Simulation summary

With DFT-PBEsol, we obtain for Pd$_6$Ge$_2$Si (space group P$\bar{6}$2m, no. 189) a B$_0$ of 188 GPa. With PET-OMat-S (machine-learned potential), we obtain for Mn$_3$SiTe$_4$ (space group I$\bar{4}$2m, no. 121) (remark: not the ground state) a B$_0$ of 32 GPa.